Computed values

r²SCAN on r²SCAN+rVV10 geometries gives a surface Hf atom (bonded to 5 O, and to I of the adsorbate; 0.8 Å below the adsorbate-free surface's top heavy atom) beside reacted TiI4 (split into I3Ti (on Hf and O) and I (on Hf)) on bare m-HfO$_{2}$($\bar{1}$11) surface (at a coverage of 0.76/nm²) (remark: other products may be lower) a Bader charge of Hf (ground state) of 2.56 e and a Bader charge of Hf (with the core hole, counting its charge) of 2.68 e.